Computed values

Within DFT (r2SCAN), a neutral vacant silicon site (Va_Si) in RhCaSiN (P4/nmm) (32 atoms/cell) is found to have a density of states within about 0.4 eV of the Fermi level of 0.198 states/eV per atom.
A zinc-on-nickel substitution (Zn_Ni) (site 1 of 4) in SnIn2Ni9 (P4/mmm) (1/36 substitution) was studied in DFT-PBEsol, where its density of states within about 0.4 eV of the Fermi level equals 1.061 states/eV per atom, its spin polarisation near the Fermi level equals -14.39 %, its net spin moment of the cell equals 3.814 μB and its largest spin moment on one atom equals 0.197 μB.
Within hybrid DFT (HSE06), Pd14TiZr (P4/mmm) is found to have a density of states within about 0.4 eV of the Fermi level of 0.574 states/eV per atom.
Within DFT-PBEsol, a tin-on-arsenic substitution (Sn_As) in Y4AsSb3 (Cmmm) (1/4 substitution) is found to have a density of states within about 0.4 eV of the Fermi level of 0.228 states/eV per atom.